{"formula": "AgAsS(0 1 0) surface", "sg": "Pnma", "case": "AgAsS termination above AgAsS, from the bulk band edges", "xc": "HSE06", "E_vac − E_CBM [eV]": 4.69}